DFT results

Calculations on Ru2GaB2 (space group I4/mmm) with DFT (r2SCAN) yield an ε_2 at 0.5 eV excluding the intraband (Drude) term of 9.5, an ε_2 at 0.75 eV excluding the intraband (Drude) term of 9.2, an ε_2 at 1 eV excluding the intraband (Drude) term of 4.5, an ε_2 at 1.25 eV excluding the intraband (Drude) term of 3.5, an ε_2 at 1.5 eV excluding the intraband (Drude) term of 4.3 and an ε_2 at 2 eV excluding the intraband (Drude) term of 8.4.
With DFT (r2SCAN), we obtain for FeIr4Al5 (space group P4/mmm) an ε_2 at 3 eV excluding the intraband (Drude) term of 11 and an ε_2 at 5 eV excluding the intraband (Drude) term of 8.5.
Calculations on Ca5Au4Ge (space group P4/mmm) with DFT (r2SCAN) yield an ε_2 at 0.5 eV excluding the intraband (Drude) term of 59, an ε_2 at 0.75 eV excluding the intraband (Drude) term of 19, an ε_2 at 1 eV excluding the intraband (Drude) term of 15, an ε_2 at 1.25 eV excluding the intraband (Drude) term of 16, an ε_2 at 1.5 eV excluding the intraband (Drude) term of 10 and an ε_2 at 2 eV excluding the intraband (Drude) term of 3.5.
Calculations on La2NiZn7 (space group P-4m2) with DFT (r2SCAN) yield an ε_2 at 3 eV excluding the intraband (Drude) term of 8.4 and an ε_2 at 5 eV excluding the intraband (Drude) term of 7.0.